Computed values

Pd₂ScLi (P4/mmm) / PET-OMAD-S (machine-learned potential) / elastic Debye temperature θ_D 327.9 K
NiIrGeSi (Pmn2₁) / PBEsol / elastic Debye temperature θ_D 412.8 K
Al₂GaN₃ (Immm) / PBEsol / elastic Debye temperature θ_D 968.0 K
Al₂PbS₄ (I422) / HISS / elastic Debye temperature θ_D 288.5 K
SnMgP₂O₈ (C2/m) / PBEsol / elastic Debye temperature θ_D 564.4 K
ZrScY₂P₄ (P2/m) / PBEsol / elastic Debye temperature θ_D 482.4 K
Fe₂CaS₄ (I4/m) / PBEsol / elastic Debye temperature θ_D 252.9 K / hole effective mass (harmonic mean over directions) 1.128 m₀
AgNiTi₂ (P4/mmm) / PBEsol / elastic Debye temperature θ_D 347.9 K
SnNiSc (F-43m) / PBEsol / elastic Debye temperature θ_D 329.7 K
CdPt₅ (C2/m) / PBEsol / elastic Debye temperature θ_D 258.8 K
YSbV₂O₈ (P2) / PBEsol / elastic Debye temperature θ_D 298.0 K
SnInNaF₆ (P312) / PBEsol / elastic Debye temperature θ_D 184.3 K
Ti₃NbSi₄ (Pm) / PBEsol / elastic Debye temperature θ_D 625.0 K
Bi8PdRh3 (C2/m) / PET-MAD-S 1.6 (machine-learned potential) / elastic Debye temperature θ_D 96.49 K
ZnPtTi₄ (Cmmm) / PBEsol / elastic Debye temperature θ_D 349.6 K
In4AsP3 (Cm) / GFN1-xTB (tight binding) / elastic Debye temperature θ_D 239.6 K